Computed values

Crystal & Space group & System & Theory & Remark & Ionization potential (IP) [eV] \\
\hline
AlAsBN & Cm & (010) surface plane, 5.3 Å thick & GGA-PBEsol & doubtful: the cells may differ in a second way, such as a distortion that only some of them made, so their differences needn't come from the stated change & 5.26 \\
2H-SiC & P63mc & (10-10) surface, 10.7 Å film, hydrogen-capped & r2SCAN+rVV10 & - & 5.16 \\
Al$_3$AsPSb & P3m1 & (11$\bar{2}$0) surface plane, 6.2 Å thick & GGA-PBE & - & 5.12 \\
O$_3$ZnZr & R3c & (11$\bar{2}$0) surface plane, 7.9 Å thick & revPBE & - & 6.03 \\
MoS$_2$ & - & neutral molybdenum vacancy (VMo) in a sheet, periodic cell with 36 atoms & LAK & - & 6.02 \\
ferroelectric orthorhombic O$_2$Zr & - & (100) surface plane, 5.3 Å thick & GGA-PBE & - & 7.27 \\
HgGeBr6 & - & sheet & r²SCAN & - & 7.11 \\
PdTe2 & Pa-3 & (001) surface, 6.6 Å film & GGA-PBEsol & - & 4.90 \\
MoSSe & P$\bar{3}$m1 & two-dimensional structure, thickness of 4 layers & PBE+D3(BJ) & - & 4.47 \\
GaInO$_3$ & R3c & (11$\bar{2}$0) surface plane, 5.3 Å thick & GGA-PBEsol & - & 6.79 \\
CaSrTe$_2$ & P4/mmm & (110) surface plane, 9.7 Å thick & PBEsol+D3(BJ) & - & 4.36 \\
Sb2Se2Te & R3m & sheet, 3 layers & r2SCAN+D4 & doubtful & 4.31 \\